compound, symmetry, system, functional, remark, result
hydroxylated h-La2O3(0001) with 10.0 OH/nm², -, "reaction O-H* + InMe3 → O-InMe2* + CH4 (first ligand exchange), 1.20 nm² slab cell", HSE06-D3(BJ)//r2SCAN+rVV10, r2SCAN+rVV10 missed its lab check on barriers; other bonds change too, "Ea,rev (from adsorbed products) 1.29 eV"
bilayer of α-In2Se3-type In2Te3 (fourfold side up) on α-In2Se3-type In2Te3 (fourfold side down) in AbBcA CaBbC stacking, -, "site letters run upward through the stack, cations lowercase and anions uppercase", optB86b-vdW, "not checked against measurements; a layer's own planes slip at some shifts, so it may keep its form only by symmetry; sensitive to the choice of valence shells", energy relative to the AbBcA BcAaB stacking 41.39 meV per unit cell; interlayer separation measured between the facing planes of atoms 3.134 Å
amorphous In-Zn oxide (In:Zn = 1:3), -, "Zn atom (bonded to 4 O; 3.23 Å from the defect) at interstitial H (charge -1; as a hydroxyl; nearest metals Zn at 2.4 Å, Zn at 2.9 Å, In at 2.9 Å, Zn at 2.9 Å and In at 3.0 Å)", DFT-r2SCAN, "such values missed their lab check; a learned potential made the glass; it may ionize in a larger cell; metals trap two of the electrons, and in HSE06 such forms are almost never as stable as charge +1; includes a lasting rearrangement of the glass", QCC C_Q for Zn-67 25.9 MHz; EFG asymmetry parameter η 0.48
cubic rhodium metal, Fm-3m, "(111) cleavage with H occupying interstitial sites on the fracture plane, hydrogen sheet concentration 15.99/nm², equivalent to 1 in each primitive planar cell, neutral supercell, split at an interlayer distance of 2.19 Å", DFT-r2SCAN, -, segregation energy per H atom from the bulk to the relaxed fracture surface (negative for an embrittler) -0.79 eV; relative change in relaxed W_sep vs. the pure crystal -44.5 %